hybrid DFT (HSE06) gives gamma-Ag3SI a calculated bandgap of 1.52 eV. Experimentally, Ag3SI (β, Pm-3m) has an optical gap of 1.11 eV (298 K, annealed, photoacoustic spectroscopy). hybrid DFT (HSE06) predicts that ordered Cs0.5Rb0.5PdTe2 (C222_1) has a calculated bandgap of 1.21 eV. DFT (PBEsol) predicts that LuAlTe (P4/nmm) has a calculated bandgap of 0.00 eV. hybrid DFT (HSE06) gives La2ZnGeN4 (P21/m) a calculated bandgap of 1.45 eV.